{"formula": "BaPt4Ga4", "sg": "P42/nmc", "xc": "r²SCAN", "absorption of a small sphere in water (400 to 700 nm) [μm²/μm³]": 22, "absorption of a small sphere in water (700 to 1350 nm) [μm²/μm³]": 4.3}